Calculated properties

formula	space group	case	functional	surface energy [J/m2]
manganese iron aluminum boride Mn₂Fe₂AlB₄	Immm	(010)-oriented surface	DFT (PBEsol)	2.4
K3TiMnFeAs4	Aem2	(001) surface	r2SCAN+rVV10	0.3
scandium platinum carbide Sc₃PtC₄	Immm	(101)-oriented surface	r2SCAN meta-GGA	2.0
Ta₃BC₂(001) slab	Pmmn	-	r2SCAN meta-GGA	1.6